DFT results

compound & symmetry & case & functional & result \\
\hline
Hg$_3$ZnTe$_4$ & Amm2, No. 38 & 2 GPa & Stillinger-Weber (force field) & volume per atom 30.9 Å^3/atom \\
InGa2Al2P5 & I-4m2 & on the lattice of InGa2Al2As5 & hybrid DFT (HSE06) & calculated E$_g$ (direct) 1.846 eV \\
wurtzite ZnO & P63mc & - & PET-OMAD-S (machine-learned potential) & relative energy vs. the sphalerite-type polymorph -5.52 meV per atom \\
ScZr2Al6 & P6/mmm & - & DFT-PBEsol & incompressibility 106 GPa \\